Computed values

r²SCAN gives the Mn15VNb15Si (20-25) surface (R3m) (spin polarisation off) a surface energy of 2.98 J/m2.
r²SCAN predicts that GaMn3N (Cmcm) has a net spin moment of 0.58 μB/atom.